Calculated properties

When tetragonal Ga2CS [I-42d] ((100) biaxial strain, ε_∥ = -3.6%, ε_⊥ = 0) is calculated with r2SCAN meta-GGA (remark: doubtful: two programs disagree under PBEsol), the calculated minimum direct band gap is 1.789 eV.